First-principles data

La3Pt2 [R-3] | r2SCAN meta-GGA | electron velocity at the Fermi level: 2.32 10⁵ m/s
PaUCo2 [P222_1] | r2SCAN meta-GGA | electron velocity at the Fermi level: 1.82 10⁵ m/s
La4PaCoRu [Cc] | r2SCAN meta-GGA | electron velocity at the Fermi level: 2.00 10⁵ m/s
La7Pt3 [P63mc] | r2SCAN meta-GGA | electron velocity at the Fermi level: 1.97 10⁵ m/s
Mn5Si3-type Y5Si3 | r2SCAN meta-GGA | electron velocity at the Fermi level: 2.28 10⁵ m/s
ZrNbRh6 [P6_3/mmc] | r2SCAN meta-GGA | electron velocity at the Fermi level: 4.20 10⁵ m/s
L12 ZrRh3 [Pm-3m] | r2SCAN meta-GGA | electron velocity at the Fermi level: 5.10 10⁵ m/s
Th3Pd4 [R-3] | r2SCAN meta-GGA | electron velocity at the Fermi level: 2.87 10⁵ m/s
ScZr2Ga2 [P4/mbm] | r2SCAN meta-GGA | electron velocity at the Fermi level: 2.39 10⁵ m/s
La3Pt8 [P-4m2] | r2SCAN meta-GGA | electron velocity at the Fermi level: 3.69 10⁵ m/s
Hf6FeBi2 [P-62m] | r2SCAN meta-GGA | electron velocity at the Fermi level: 3.19 10⁵ m/s
Lu3Sc3Ru2 [C2] | r2SCAN meta-GGA | electron velocity at the Fermi level: 1.76 10⁵ m/s
CaPtAl [Pnma] | r2SCAN meta-GGA | electron velocity at the Fermi level: 5.48 10⁵ m/s
Ti2GaSb3 [P-4m2] | r2SCAN meta-GGA | electron velocity at the Fermi level: 4.85 10⁵ m/s
La3ThPt3 [R-3c] | r2SCAN meta-GGA | electron velocity at the Fermi level: 2.33 10⁵ m/s
ScZrCd2 [Pm-3m] | r2SCAN meta-GGA | electron velocity at the Fermi level: 3.07 10⁵ m/s